Simulation summary

* CsCo$_{2}$As$_{2}$ (I4/mmm): DFT (r2SCAN) bare intraband plasma frequency ħω_p 3.01 eV, lowest of the three principal unscreened plasma energies 1.17 eV, lowest plasmon energy ħω_pl 13.41 eV, plasmonic figure of merit −ε′/ε″ at 633 nm 0.08, solar absorptance at zero transmittance 59 %, visible light transmission (VLT) through a 10 nm film 41 %
* HfPt$_{2}$Ag (P4/mmm): DFT (r2SCAN) bare intraband plasma frequency ħω_p 5.08 eV, lowest of the three principal unscreened plasma energies 3.73 eV, solar absorptance at zero transmittance 49 %, visible light transmission (VLT) through a 10 nm film 17 %, energy width ΔE of the hyperbolic window 0.16 eV, average interband ε₂ between 800 and 2500 nm 9.5
* Hf4C2Bi (R-3m): DFT (r2SCAN) bare intraband plasma frequency ħω_p 4.13 eV, lowest of the three principal unscreened plasma energies 2.63 eV, lowest plasmon energy ħω_pl 18.53 eV, plasmonic figure of merit −ε′/ε″ at 633 nm 0.37, solar absorptance at zero transmittance 42 %, visible light transmission (VLT) through a 10 nm film 38 %
* La$_{6}$ON$_{5}$ (C2/m): DFT (r2SCAN) bare intraband plasma frequency ħω_p 3.28 eV, lowest of the three principal unscreened plasma energies 3.23 eV, lowest plasmon energy ħω_pl 1.22 eV, above-plasmon transparency window width 0.42 eV, solar absorptance at zero transmittance 69 %, visible light transmission (VLT) through a 10 nm film 71 %
* Ba$_{2}$Pt$_{4}$AuIn$_{3}$ (P$\bar{4}$m2): DFT (r2SCAN) bare intraband plasma frequency ħω_p 4.26 eV, lowest of the three principal unscreened plasma energies 2.79 eV, lowest plasmon energy ħω_pl 10.42 eV, plasmonic figure of merit −ε′/ε″ at 633 nm 0.42, solar absorptance at zero transmittance 39 %, visible light transmission (VLT) through a 10 nm film 37 %
* Y$_{8}$C$_{3}$Se$_{4}$S (R$\bar{3}$m): DFT (r2SCAN) bare intraband plasma frequency ħω_p 3.35 eV, lowest of the three principal unscreened plasma energies 3.09 eV, lowest plasmon energy ħω_pl 1.24 eV, above-plasmon transparency window width 0.00 eV, solar absorptance at zero transmittance 66 %, visible light transmission (VLT) through a 10 nm film 51 %
* Y4PtAsTe2 (P2/m): r²SCAN+rVV10 bare intraband plasma frequency ħω_p 2.69 eV, lowest of the three principal unscreened plasma energies 2.30 eV, lowest plasmon energy ħω_pl 14.95 eV, solar absorptance at zero transmittance 62 %, visible light transmission (VLT) through a 10 nm film 56 %, energy width ΔE of the hyperbolic window 0.00 eV
* Ba$_{2}$Zn$_{3}$In$_{4}$Ge (P$\bar{4}$m2): DFT (r2SCAN) bare intraband plasma frequency ħω_p 3.88 eV, lowest of the three principal unscreened plasma energies 2.26 eV, lowest plasmon energy ħω_pl 10.73 eV, plasmonic figure of merit −ε′/ε″ at 633 nm 0.22, solar absorptance at zero transmittance 38 %, visible light transmission (VLT) through a 10 nm film 24 %
* FePt$_{2}$Zn (I4/mmm): DFT (r2SCAN) bare intraband plasma frequency ħω_p 5.72 eV, lowest of the three principal unscreened plasma energies 5.16 eV, solar absorptance at zero transmittance 41 %, visible light transmission (VLT) through a 10 nm film 19 %, energy width ΔE of the hyperbolic window 0.00 eV, average interband ε₂ between 800 and 2500 nm 23
* Mo2Rh5Pt2 (C2/m): DFT (r2SCAN) bare intraband plasma frequency ħω_p 3.91 eV, lowest of the three principal unscreened plasma energies 3.39 eV, plasmonic figure of merit −ε′/ε″ at 633 nm 0.34, solar absorptance at zero transmittance 26 %, visible light transmission (VLT) through a 10 nm film 8 %, energy width ΔE of the hyperbolic window 0.00 eV
* YbMgGa$_{4}$ (P$\bar{6}$m2): DFT (r2SCAN) bare intraband plasma frequency ħω_p 3.11 eV, lowest of the three principal unscreened plasma energies 2.15 eV, lowest plasmon energy ħω_pl 13.88 eV, solar absorptance at zero transmittance 40 %, visible light transmission (VLT) through a 10 nm film 10 %, energy width ΔE of the hyperbolic window 0.00 eV
* Ca3Pd2Ag3 (P-62m): DFT (r2SCAN) bare intraband plasma frequency ħω_p 5.13 eV, lowest of the three principal unscreened plasma energies 4.47 eV, lowest plasmon energy ħω_pl 7.99 eV, plasmonic figure of merit −ε′/ε″ at 633 nm 0.34, solar absorptance at zero transmittance 37 %, visible light transmission (VLT) through a 10 nm film 39 %
* SrNi$_{5}$Zn$_{7}$ (Imm2): DFT (r2SCAN) bare intraband plasma frequency ħω_p 4.27 eV, lowest of the three principal unscreened plasma energies 2.77 eV, lowest plasmon energy ħω_pl 12.67 eV, plasmonic figure of merit −ε′/ε″ at 633 nm 0.37, solar absorptance at zero transmittance 34 %, visible light transmission (VLT) through a 10 nm film 26 %
* Ti$_{6}$IrPt (Pm$\bar{3}$): DFT (r2SCAN) bare intraband plasma frequency ħω_p 3.22 eV, lowest plasmon energy ħω_pl 13.49 eV, plasmonic figure of merit −ε′/ε″ at 633 nm 0.30, solar absorptance at zero transmittance 38 %, visible light transmission (VLT) through a 10 nm film 20 %, average interband ε₂ between 800 and 2500 nm 52
* MnCuGa (P6$_{3}$/mmc): DFT (r2SCAN) bare intraband plasma frequency ħω_p 3.91 eV, lowest plasmon energy ħω_pl 14.43 eV, solar absorptance at zero transmittance 43 %, visible light transmission (VLT) through a 10 nm film 22 %, average interband ε₂ between 800 and 2500 nm 33
* SrAuIn (Pnma): DFT (r2SCAN) bare intraband plasma frequency ħω_p 3.34 eV, lowest of the three principal unscreened plasma energies 2.75 eV, lowest plasmon energy ħω_pl 11.00 eV, plasmonic figure of merit −ε′/ε″ at 633 nm 0.06, solar absorptance at zero transmittance 40 %, visible light transmission (VLT) through a 10 nm film 25 %
* LaPt$_{2}$B (P6$_{2}$22): DFT (r2SCAN) bare intraband plasma frequency ħω_p 2.72 eV, lowest of the three principal unscreened plasma energies 2.45 eV, lowest plasmon energy ħω_pl 11.86 eV, solar absorptance at zero transmittance 48 %, visible light transmission (VLT) through a 10 nm film 29 %, energy width ΔE of the hyperbolic window 0.00 eV
* CuTa2Te4 (Pm): DFT (r2SCAN) bare intraband plasma frequency ħω_p 2.26 eV, lowest of the three principal unscreened plasma energies 1.54 eV, lowest plasmon energy ħω_pl 18.31 eV, solar absorptance at zero transmittance 61 %, visible light transmission (VLT) through a 10 nm film 44 %, energy width ΔE of the hyperbolic window 0.00 eV
* Sc3MgGa2 (P4/mmm): DFT (r2SCAN) bare intraband plasma frequency ħω_p 2.80 eV, lowest of the three principal unscreened plasma energies 2.36 eV, lowest plasmon energy ħω_pl 13.74 eV, plasmonic figure of merit −ε′/ε″ at 633 nm 0.23, solar absorptance at zero transmittance 42 %, visible light transmission (VLT) through a 10 nm film 22 %
* La8GeP3Te4 (R-3m): r²SCAN+rVV10 bare intraband plasma frequency ħω_p 3.30 eV, lowest of the three principal unscreened plasma energies 2.79 eV, lowest plasmon energy ħω_pl 1.12 eV, above-plasmon transparency window width 0.00 eV, solar absorptance at zero transmittance 68 %, visible light transmission (VLT) through a 10 nm film 59 %
* Sr2Al2Br (R-3m): r²SCAN+rVV10 bare intraband plasma frequency ħω_p 2.26 eV, lowest of the three principal unscreened plasma energies 1.56 eV, lowest plasmon energy ħω_pl 6.93 eV, solar absorptance at zero transmittance 60 %, visible light transmission (VLT) through a 10 nm film 42 %, energy width ΔE of the hyperbolic window 0.00 eV
* Rh$_{4}$Ir$_{3}$Zn (C2/m): DFT (r2SCAN) bare intraband plasma frequency ħω_p 4.01 eV, lowest of the three principal unscreened plasma energies 3.82 eV, plasmonic figure of merit −ε′/ε″ at 633 nm 0.70, solar absorptance at zero transmittance 23 %, visible light transmission (VLT) through a 10 nm film 9 %, energy width ΔE of the hyperbolic window 0.00 eV
* Ca$_{2}$AgSi (P2$_{1}$/m): DFT (r2SCAN) bare intraband plasma frequency ħω_p 2.45 eV, lowest of the three principal unscreened plasma energies 1.71 eV, lowest plasmon energy ħω_pl 11.64 eV, plasmonic figure of merit −ε′/ε″ at 633 nm 0.27, solar absorptance at zero transmittance 49 %, visible light transmission (VLT) through a 10 nm film 34 %
* ZrNiP2 (P4/nmm): DFT (r2SCAN) bare intraband plasma frequency ħω_p 3.91 eV, lowest of the three principal unscreened plasma energies 2.25 eV, lowest plasmon energy ħω_pl 20.18 eV, plasmonic figure of merit −ε′/ε″ at 633 nm 0.02, solar absorptance at zero transmittance 40 %, visible light transmission (VLT) through a 10 nm film 21 %
* Pd$_{5}$Te (C2/m): DFT (r2SCAN) bare intraband plasma frequency ħω_p 3.49 eV, lowest of the three principal unscreened plasma energies 2.96 eV, plasmonic figure of merit −ε′/ε″ at 633 nm 0.35, solar absorptance at zero transmittance 38 %, visible light transmission (VLT) through a 10 nm film 27 %, energy width ΔE of the hyperbolic window 0.00 eV
* La$_{5}$Ni$_{2}$Ga (I4/mcm): DFT (r2SCAN) bare intraband plasma frequency ħω_p 2.10 eV, lowest of the three principal unscreened plasma energies 2.01 eV, lowest plasmon energy ħω_pl 11.10 eV, plasmonic figure of merit −ε′/ε″ at 633 nm 0.37, solar absorptance at zero transmittance 34 %, visible light transmission (VLT) through a 10 nm film 21 %
* RbB$_{6}$ (Pm$\bar{3}$m): DFT (r2SCAN) bare intraband plasma frequency ħω_p 4.31 eV, lowest plasmon energy ħω_pl 1.99 eV, onset of interband transitions 0.39 eV, above-plasmon transparency window width 0.77 eV, plasmonic figure of merit −ε′/ε″ at 633 nm 0.76, solar absorptance at zero transmittance 46 %
* Mn2Co2NiRhGa2 (P-4m2): DFT (r2SCAN) bare intraband plasma frequency ħω_p 4.20 eV, lowest plasmon energy ħω_pl 15.34 eV, solar absorptance at zero transmittance 48 %, visible light transmission (VLT) through a 10 nm film 21 %, energy width ΔE of the hyperbolic window 0.00 eV, average interband ε₂ between 800 and 2500 nm 21
* Ni$_{2}$Cu$_{2}$Zn (C2/m): DFT (r2SCAN) bare intraband plasma frequency ħω_p 5.85 eV, lowest of the three principal unscreened plasma energies 5.63 eV, lowest plasmon energy ħω_pl 11.12 eV, plasmonic figure of merit −ε′/ε″ at 633 nm 0.41, solar absorptance at zero transmittance 35 %, visible light transmission (VLT) through a 10 nm film 26 %
* Sc4GaC2S (P-6m2): DFT (r2SCAN) bare intraband plasma frequency ħω_p 2.97 eV, lowest of the three principal unscreened plasma energies 0.16 eV, lowest plasmon energy ħω_pl 14.60 eV, onset of interband transitions 0.42 eV, solar absorptance at zero transmittance 57 %, visible light transmission (VLT) through a 10 nm film 36 %
* Ti$_{2}$PS (R3m): DFT (r2SCAN) bare intraband plasma frequency ħω_p 3.83 eV, lowest of the three principal unscreened plasma energies 3.67 eV, lowest plasmon energy ħω_pl 20.65 eV, plasmonic figure of merit −ε′/ε″ at 633 nm 0.39, solar absorptance at zero transmittance 46 %, visible light transmission (VLT) through a 10 nm film 38 %
* Mg$_{2}$NiAs$_{2}$ (P6$_{3}$/mmc): DFT (r2SCAN) bare intraband plasma frequency ħω_p 3.45 eV, lowest of the three principal unscreened plasma energies 3.16 eV, lowest plasmon energy ħω_pl 16.94 eV, plasmonic figure of merit −ε′/ε″ at 633 nm 0.30, solar absorptance at zero transmittance 47 %, visible light transmission (VLT) through a 10 nm film 45 %